Computed values

crystal, system, functional, remark, Arrhenius parameter Ea of molecular desorption at 250 °C [eV], log10 of the molecular desorption rate constant in s⁻¹ at 150 °C, log10 of the molecular desorption rate constant in s⁻¹ at 250 °C
amorphous SiO2 surface bearing 4.1 OH groups per nm², "RuO4 adsorbed on a full inhibitor layer of butyl(dimethylamino)dimethylsilane (bound by SiMe2(nBu)(NMe2) + H* → SiC6H15* + C2H7N; 2.1 per nm²), less one molecule per cell,, 1.45 nm² cell", transition-state theory on rev-vdW-DF2//r2SCAN+rVV10, not checked against measurements; one patch of a glass that a learned potential made; the slab has a lower form; with estimated vibrations, 0.27, 12.1, 12.8